Simulation summary

Hf2S (No. 194), after r2SCAN structural relaxation / PBEsol + Boltzmann transport with a constant mean free path (remark: not checked against measurements) / orbital MR (B ⊥ I, Bλ = 100 T nm, three-axis average) 0.47 % / orbital MR (B ⊥ I, Bλ = 1000 T nm, three-axis average) 22 % / longitudinal orbital MR ratio [ρ(B) − ρ(0)]/ρ(0) at Bℓ = 100 T nm, three-axis mean 0.10 % / longitudinal orbital MR ratio [ρ(B) − ρ(0)]/ρ(0) at Bℓ = 1000 T nm, three-axis mean 4.1 %
one ruthenium adatom on a 1×1 commensurate cobalt overlayer two atomic layers thick on Cu(100) / transition-state theory on RPBE with PBEsol's prefactor (remark: not checked against measurements; the added element's arrangement is assumed) / single-path hopping rate in the most favourable direction at 25 °C 0.0056 s⁻¹ / single-path hopping rate in the most favourable direction at 100 °C 5.2 s⁻¹ / single-path hopping rate in the most favourable direction at 250 °C 12000 s⁻¹ / single-path hopping rate in the most favourable direction at 400 °C 910000 s⁻¹
W (No. 229), I interstitial migration, highest-energy transition state of 3D migration, I neighboring 8 W, host W off-site / r²SCAN / shortest I-W interatomic distance 2.34 Å / off-center displacement of I from the vacancy at the nearest ideal W site 1.63 Å / iodine hopping distance 1.05 Å
Al (Fm-3m), free-standing 0.87 nm diameter [100] nanowire, 15 atoms per repeat, 300 K, current along the wire / PBEsol on rescaled r²SCAN geometries (remark: not checked against measurements) / Sharvin conductance 8.02 G₀ / ballistic electrical conductance divided by cross-section area 1.03 ×10¹⁵ S/m² / ratio of ballistic conductance per cross-sectional area to that of the bulk 0.663 / σ/σ_bulk in the constant relaxation time approximation with τ = τ_bulk 0.451
MeOH adsorbed on bare monoclinic HfO2(001), adsorbed as the whole molecule, 0.95 per square nanometre / RPBE-D3//r²SCAN+rVV10 (remark: the surface is metastable, as it has a lower form; at best metastable, as a reacted form is lower in r2SCAN+rVV10) / adsorption energy (negative if bound) -1.28 eV
Lu-substituted wurtzite AlN (16.7% cation-site substitution), (0001) epitaxial film, -2% biaxial strain, alloy modeled by one Al40Lu8N48 SQS / r²SCAN (remark: not checked against measurements) / lattice constant a 3.147 Å / c-axis lattice constant 5.137 Å
*Ni(CO)4 → *Ni(CO)3 + *CO on the Si-terminated (111) facet of NiSi2 / RPBE//rev-vdW-DF2 (remark: this method puts whole depositions too far uphill) / reaction energy for separately adsorbed reactants and products 0.28 eV
bare Mo(110), surface Mo atom (bonded to 10 Mo, and to F of the adsorbate; level with the adsorbate-free surface's top heavy atom; one of 2 alike) beside intact adsorbed hexafluorobutadiene, coverage 0.89 per nm² / PBEsol ΔSCF on r²SCAN+rVV10 geometries (remark: its lab check passed, but had no case like this; at best metastable, as a reacted form is lower) / Mo 3d5/2 binding energy (referenced to the Fermi level, calibrated to one measured line) 227.77 eV / binding energy offset of the molybdenum 3d5/2 photoemission peak from the substrate's own peak -0.12 eV
ligand-exchange pathway from GeCl4 + AlH3 to GeHCl3 + AlH2Cl in the gas phase / ωB97M-V//ωB97X-D3(BJ) (remark: not checked against measurements; part of the path wasn't followed, so the barrier may be higher) / enthalpy of the singlet transition state relative to the separated reactants at 298 K -9.6 kJ/mol
gaseous Ta(OH)3, name: trihydroxotantalum / CCSD(T)//ωB97X-D3(BJ) (remark: not checked against measurements; the ion is at best metastable) / adiabatic electron affinity EA_ad 0.02 eV / negative-ion vertical detachment energy 0.72 eV
isolated Br⁰–Rh⁰ atom pair, lowest state identified, atoms colliding head-on, vs. initial relative kinetic energy / scalar-relativistic MP2 (remark: not checked against measurements) / distance of closest approach r0 at E = 1000 eV 0.643 Å / distance of closest approach r0 at E = 3000 eV 0.4621 Å
amorphous indium gallium zinc oxide (In:Ga:Zn = 2:1:3 in atomic ratio) with interstitial oxygen, charge -2, as an oxide ion, with O bonded to Zn at 1.94 Å, Zn at 1.98 Å, In at 2.19 Å, In at 2.36 Å / r²SCAN (remark: a learned potential made the glass) / ω_max of the defect (harmonic, host fixed) 552 1/cm / Bader charge of that O -1.25 e
Ru (No. 194), S interstitial at a prismatic ⟨a⟩ edge dislocation, dislocation with 1/3⟨11-20⟩ Burgers vector on the (1-100) slip plane, line sense along [0001], supercell length 8.5 Å per defect along the line / GGA-PBEsol / shortest interatomic distance to S at the core 2.18 Å / net charge of S at the dislocation core from Löwdin population analysis 0.19 e / distance from the dislocation core center to the most stable site 1.7 Å / excess Voronoi volume of the lowest-energy site, evaluated in the undecorated dislocation core 8.8 %
amorphous SiO2 surface with a Si-CH3 density of 4.1 nm⁻², full inhibitor layer of aniline (bound by aniline → C6H6N* + H*, opening a bond of the surface), grafting density 2.8 molecules/nm², 1.45 nm² simulation cell / r²SCAN+rVV10 (remark: this method missed its lab check on layers' densities and losses; one patch of a glass that a learned potential made; sensitive to the site; the slab may have a lower form; this layer may not form) / average energy change of the reaction per molecule -0.64 eV / reaction energy of putting back the most weakly held molecule -0.11 eV
a-InGaZnO (In:Ga:Zn = 1:1:2), O atom (bonded to 1 In and 2 Ga; 3.64 Å from the defect) at interstitial H (charge +1; as a hydroxyl; nearest metals Zn at 2.6 Å, In at 2.6 Å, In at 2.8 Å, Zn at 2.8 Å and Ga at 3.0 Å) / LAK on r²SCAN geometries (remark: such values missed their lab check; a learned potential made the glass) / ¹⁷O quadrupolar coupling constant C_Q 4.46 MHz
low-density amorphous InGaZnO4 (5.53 g/cm³), Zn atom (bonded to 6 O; to 4 O without the defect; 3.44 Å from the defect) at an O vacancy (charge +2; the missing O was bonded to 1 In and 3 Zn; nearest metals Zn at 2.1 Å, In at 2.2 Å, Zn at 2.7 Å, Zn at 2.8 Å and Ga at 3.3 Å) / HSE06 on r²SCAN geometries (remark: such values missed their lab check; a learned potential made the glass) / nuclear quadrupole coupling constant C_Q of ⁶⁷Zn 20.0 MHz
hexagonal GaN, vacancy-Sc pair (VN–ScGa), total spin moment of 1 μB in the 0 charge state and 2 μB in the -1 charge state / HISS (remark: the spin is unsure; such values missed their lab check) / relaxation energy in charge state 0, from the equilibrium geometry of charge state -1 0.68 eV / Huang–Rhys factor in charge state 0, starting from the geometry of charge state -1 19 / ħΩ (charge 0, 0/-1 configuration coordinate) 31 meV / relaxation energy in charge state -1, from the equilibrium geometry of charge state 0 0.68 eV / Huang–Rhys factor in charge state -1, starting from the geometry of charge state 0 19 / ħΩ (charge -1, 0/-1 configuration coordinate) 31 meV
Tl substituted at the Pd position in non-crystalline Pd78Cu6Si16, averaged over sites / PBEsol on r²SCAN geometries (remark: the same calculation in r2SCAN missed its lab check; a learned potential made the glass; only 2 sites gave a value; sites were chosen for an easy hop of the host's atom) / activation energy of the vacancy hop relative to that of Pd itself (difference in barriers minus vacancy binding) -0.35 eV
gas-phase dissociation Si(nPr)Cl → SiCl + nPr / CCSD(T)//ωB97X-D3(BJ) (remark: not checked against measurements) / bond strength (BDE, 0 K) 2.98 eV
gas-phase dissociative ionization e⁻ + SiMe2(NHMe) → SiMe2 + NHMe⁺ (rearranged) + 2 e⁻ / CCSD(T)//ωB97X-D3(BJ) (remark: not checked against measurements) / thermodynamic energy threshold E_thr at 0 K 9.10 eV
one excess Bi atom in methyl-terminated silicate glass (SiCOH) having 2 methyl groups per 3 Si atoms, q = +1, average of the lowest-energy sites of the cells / r²SCAN (remark: the glass is a bond-switching model) / net atomic charge of Bi from Bader analysis 1.36 e / net spin moment 0 Bohr magnetons
dipolar dissociation (DD) channel e⁻ + LuOCl → Cl⁻ + [LuO]⁺ + e⁻ (gas phase) / B2GP-PLYP-D3(BJ)//ωB97X-D3(BJ) (remark: not checked against measurements) / thermodynamic energy threshold E_thr at 0 K 7.67 eV
stepped Si(001)-(2×1) with nonrebonded SB steps, H-terminated except at the reaction site, reaction SiH3CH3(g) → SiH2CH3* + H* (dissociative adsorption) at two neighbouring atoms of a step's edge (bare Si and bare Si), cell cross-section 4.73 nm² parallel to the surface / transition-state theory on r²SCAN+rVV10 (remark: this method missed its lab check on barriers; a spin crossing wasn't calculated) / log10 r (r in s⁻¹ per free site), from the gas phase at 1 Torr and 400 °C 2.3 / log10 r (r in s⁻¹ per free site), from the gas phase at 1 Torr and 600 °C 2.2 / log10 r (r in s⁻¹ per free site), from the gas phase at 1 Torr and 800 °C 2.2 / log10 r (r in s⁻¹ per free site), from the gas phase at 1 Torr and 1000 °C 2.2 / log10 of the surface reaction rate constant in s⁻¹, starting from the adsorbed state, at 400 °C 11.4 / log10 of the surface reaction rate constant in s⁻¹, starting from the adsorbed state, at 600 °C 11.6
uncovered (111) face of CoSi2 with a terminal silicon–cobalt–silicon trilayer, surface Si atom (bonded to H, 3 Co and 3 Si, and to Si of the adsorbate; 0.1 Å below the adsorbate-free surface's top heavy atom) beside reacted SiHCl3 (split into Cl2Si (on Co and Si), H (on Si) and Cl (on Co and Si)), adsorbate coverage of 0.91 per nm² / RPBE ΔSCF on r²SCAN+rVV10 geometries (remark: its lab check passed, but had no case like this; other products may be lower) / Si 2p3/2 binding energy (referenced to the Fermi level, calibrated to one measured line) 99.52 eV / binding energy offset of the silicon 2p3/2 photoemission peak from the substrate's own peak 0.02 eV
elementary step AlH(CH3)2* → AlH(CH3)* + CH3* over the Al termination of RuAl(100) in the presence of preadsorbed ruthenium (22.3 atoms/nm²), 1.07 nm² of surface per periodic cell / harmonic transition-state theory on r²SCAN+rVV10//rev-vdW-DF2 (remark: the same calculation in rev-vdW-DF2 missed its lab check on clean surfaces' barriers; a bond is so stretched that an adsorbate may be little more than its pieces; the program warned about an electronic state; an adsorbed state may be short-lived; it may split as it lands; the barrier may be far too high, as the path may not begin at the reactant's lowest pose; the layer is metastable; may be too fast, as any rise to the separated fragments isn't counted; further bonds break past the saddle) / log10 kf(200 °C) in s⁻¹ 9.1 / log10 kf(300 °C) in s⁻¹ 9.7 / log10 kf(400 °C) in s⁻¹ 10.2
free-standing (-101) slab of monoclinic (P21/c) ZrO2 with 8 cation layers, pristine surface, (2×1) cell / one-shot HSE06 on r²SCAN+rVV10 orbitals and geometries (remark: not checked against measurements) / surface energy (mean of both faces) 1.37 J m-2 / excess energy over the monoclinic bulk crystal (space group P21/c) 377.3 meV per cation
the reaction AlH(iPr-amd)* → AlH* + iPr-amd* on Co(0001), iPr-amd: N,N'-diisopropylacetamidinate / RPBE//rev-vdW-DF2 / transition-state energy relative to the adsorbed reactant 0.41 eV
isolated Sb atom on defective free-standing ML 1T-HfSe2 (one V_Se, upper Se sublayer), at the highest point of the minimum-energy path through the sheet / r²SCAN+rVV10 (remark: the spin state depends on the k-mesh) / Hirshfeld magnetic moment of Sb 0.00 Bohr magnetons / net spin moment 1 Bohr magnetons
one Ti atom filling a single Pt vacancy 4.0 Å beneath the Si-terminated (011) facet of PtSi, b < a < c setting / BEEF-vdW on rescaled rev-vdW-DF2 geometries (remark: the same calculation in rev-vdW-DF2 missed its lab check on pure metals) / substitution energy of Ti for Pt relative to bulk Ti and bulk Pt 0.26 eV
a-In-Zn-O (cation ratio In:Zn = 1:3), O atom (bonded to 1 In and 3 Zn; 3.56 Å from the defect) at an O vacancy (charge 0; the missing O was bonded to 1 In and 3 Zn; nearest metals Zn at 1.7 Å, Zn at 1.8 Å, In at 2.0 Å, Zn at 2.4 Å and In at 3.3 Å) / HSE06 on r²SCAN geometries (remark: such values missed their lab check; a learned potential made the glass; the sign means little, as η is near 1) / ¹⁷O quadrupolar coupling constant C_Q 3.15 MHz
NH3 adspecies on the Al termination of CuAl2(001) (theta phase) / detailed balance with unit sticking on rev-vdW-DF2 (remark: this method missed its lab check on binding energies) / log10 of the desorption rate constant in s⁻¹ at 200 °C 6.7 / log10 of the desorption rate constant in s⁻¹ at 300 °C 8.2 / log10 of the desorption rate constant in s⁻¹ at 400 °C 9.2
reaction 13/6 TaSi2(s) + Ta(CH3O)5(g) → 5/2 SiO2(s) + 11/6 SiC(s) + 19/6 TaC(s) + 15/2 H2(g) / rev-vdW-DF2 (remark: this method missed its lab check, putting depositions too far uphill) / reaction energy (electronic) -8.92 eV / reaction free energy at 200 °C with each gas at 1 bar -13.19 eV / reaction free energy at 300 °C with each gas at 1 bar -13.74 eV / reaction free energy at 400 °C with each gas at 1 bar -14.31 eV